Computed values

compound & theory & remark & result \\
\hline
pseudomorphic Fe on Au(111) & PBEsol & the same calculation in r2SCAN+rVV10 missed its lab check on wetting & formation energy per atom of monolayer 1 relative to the unstrained bulk metal (negative = wetting) 1.23 eV; energy per atom to add ML 2, referenced to strain-free bulk metal 0.09 eV; energy per atom to add ML 3, referenced to strain-free bulk metal 0.58 eV; first-monolayer wetting energy per unit area relative to the bulk metal (negative = wetting) 2.74 J/m2; first-layer binding energy per atom with respect to isolated gas-phase atoms (positive if bound) 4.42 eV; energy per atom for the first ML to go subsurface, under the outermost substrate layer -0.72 eV \\
coherently strained Nb on Ti(0001) & PBEsol & the same calculation in r2SCAN+rVV10 missed its lab check on wetting; the slab's magnetism may be an artefact & formation energy per atom of monolayer 1 relative to the unstrained bulk metal (negative = wetting) 0.23 eV; energy per atom to add ML 2, referenced to strain-free bulk metal 0.11 eV; energy per atom to add ML 3, referenced to strain-free bulk metal 0.13 eV; first-monolayer wetting energy per unit area relative to the bulk metal (negative = wetting) 0.52 J/m2; energy per atom for the first ML to go subsurface, under the outermost substrate layer -0.07 eV \\